Mo cluster with 5 atoms on Cu(100), most stable structure located, not reacted with the substrate
functional: RPBE
remark: the same calculation in r2SCAN+rVV10 missed its lab check; rests on an intact structure that is metastable against reacting with the surface
E_b/n relative to isolated adatoms (positive = attractive): 1.79 eV
binding energy of one atom to the rest of the adsorbed cluster, relative to an isolated adatom (positive if bound): 1.65 eV
energy per metal atom referenced to the bulk phase of the metal: 1.68 eV
per-atom atomization energy of the supported cluster, to free atoms and the bare surface: 3.97 eV
fragmentation energy, N → 3 + 2 atoms, both fragments adsorbed: 1.66 eV

2-atom Mn cluster on bare Ti-terminated TiN(111), most stable structure located, not reacted with the substrate
functional: RPBE
remark: the same calculation in r2SCAN+rVV10 missed its lab check; the program warned about an electronic state; the slab's magnetism may be an artefact
E_b/n relative to isolated adatoms (positive = attractive): 0.01 eV
binding energy of one atom to the rest of the adsorbed cluster, relative to an isolated adatom (positive if bound): 0.02 eV
per-atom atomization energy of the supported cluster, to free atoms and the bare surface: 2.73 eV